DFT results

transition state of the gas-phase protolysis WO2Cl2 + CH3C(O)OH → WO2(CH3C(O)O)Cl + HCl, singlet pathway / ωB97X-D3(BJ) / length of the breaking W–Cl bond 2.94 Å / order of the breaking tungsten-chlorine bond from Mayer analysis 0.26 / length of the breaking H–O bond 1.80 Å / order of the breaking hydrogen-oxygen bond from Mayer analysis 0.07 / W-O distance (forming bond) 1.95 Å / Mayer bond order of the forming W-O bond 0.83
WOCl₄···SiHCl reactant complex on the gas-phase insertion pathway to WO(SiHCl₂)Cl₃, multiplicity: singlet / ωB97X-D3(BJ) / tungsten–chlorine distance for the bond that the reaction cleaves 2.43 Å / Mayer bond order (MBO) of the W–Cl bond cleaved during the reaction 0.65 / d(W–Si) for the bond formed by the reaction 3.19 Å / Mayer bond order (MBO) of the W–Si bond created during the reaction 0.18 / d(Si–Cl) for the bond formed by the reaction 2.39 Å / Mayer bond order (MBO) of the Si–Cl bond created during the reaction 0.57
gas-phase protonolysis TS for WO(OH)Cl₃ + H₂O → WO(OH)₂Cl₂ + HCl, singlet pathway / ωB97X-D3(BJ) / length of the breaking W–Cl bond 2.91 Å / order of the breaking tungsten-chlorine bond from Mayer analysis 0.34 / length of the breaking H–O bond 1.34 Å / order of the breaking hydrogen-oxygen bond from Mayer analysis 0.31 / W-O distance (forming bond) 2.04 Å / Mayer bond order of the forming W-O bond 0.72
the gas-phase protolysis WO2(NH2)Cl + NH3 → WO2(NH2)2 + HCl / ωB97X-D3(BJ) / reacting W-Cl bond length in reactant 1 2.28 Å / Mayer bond order of the reacting W-Cl bond in the first reactant 1.04 / W partial charge in the first reactant (Hirshfeld scheme) 0.80 e / r(H-N) for the reacting bond of reactant 2 1.01 Å / Mayer's bond order for the reacting hydrogen-nitrogen bond in the second-listed reactant 1.00